Computed values

1. Mn3Pb2 (Ibam, orthorhombic): r2SCAN (remark: the magnetic order is undecided) magnetic moment 0.00 μB/atom
2. Cr3F8 (P-1): r2SCAN+U magnetic moment 0.36 μB/atom
3. orthorhombic RbH2AsO4: r2SCAN magnetic moment 0.00 μB/atom
4. Ti2MoB6 (P6/mmm, hexagonal): r2SCAN magnetic moment 0.00 μB/atom
5. Sr2LuTaO6 (P21/c): HSE06 magnetic moment 0.00 μB/atom
6. Cd2SnSe4 (P1, triclinic): r2SCAN+rVV10 magnetic moment 0.00 μB/atom
7. CuTiCl6 (P21): r2SCAN+U magnetic moment 0.00 μB/atom
8. BaBeTe2 (C2/c, monoclinic): r2SCAN magnetic moment 0.00 μB/atom
9. disilver tungstate (Pbam, orthorhombic): r2SCAN+rVV10 magnetic moment 0.00 μB/atom
10. cadmium monosulfide (P63/mmc, hexagonal): PBE magnetic moment 0.00 μB/atom
11. KAgF2 (I41/amd, tetragonal): HSE06 magnetic moment 0.00 μB/atom
12. Na5Li (P-6m2, hexagonal): r2SCAN magnetic moment 0.00 μB/atom
13. magnesium bichromate (C2, monoclinic): r2SCAN magnetic moment 0.00 μB/atom
14. CoZr4N4 (Cmcm): r2SCAN (remark: the magnetic order is undecided) magnetic moment 0.14 μB/atom
15. BiIrS (P213): r2SCAN+D4 magnetic moment 0.00 μB/atom
16. Na5LiAs2 (Pmma): PBE magnetic moment 0.00 μB/atom
17. tristrontium tellurate (P21/c, monoclinic): PBE magnetic moment 0.00 μB/atom
18. CsLuHfO4 (P2/c): r2SCAN magnetic moment 0.00 μB/atom
19. monocalcium ferrite (R3m, rhombohedral): r2SCAN+U magnetic moment 0.71 μB/atom
20. InGaS3 (Cmc21): PBE magnetic moment 0.00 μB/atom
21. Nb4O5Cl8 (P2, monoclinic): r2SCAN+rVV10 magnetic moment 0.00 μB/atom
22. YScPdCu (P4/nmm, tetragonal): PBEsol magnetic moment 0.00 μB/atom
23. NiAlF6 (P-1, triclinic): r2SCAN+U magnetic moment 0.12 μB/atom
24. Li8MnO6 (R-3, rhombohedral): r2SCAN magnetic moment 0.00 μB/atom